compound; space group; system; method; result
RuRh3Co2; P3m1; (11-20) facet, thickness t = 4.0 Å; r²SCAN; total magnetic moment per atom 1.4 μ_B/atom
wurtzite magnesium telluride; -; Re_Mg center, 1/24 substitution; r²SCAN; "M_tot per cell 5 μ_B; largest atomic spin magnetic moment 3.478 μ_B"
Mo3IrPt2; P2/m; (100) surface, 4.9 Å film; HSE; workfunction 5.2 eV
InGa3Al2N6; C222; -; GW (G0W0@HSE06); "calculated max. energy gap near E_F 3.519 eV; calculated E_LUMO − E_HOMO 3.519 eV"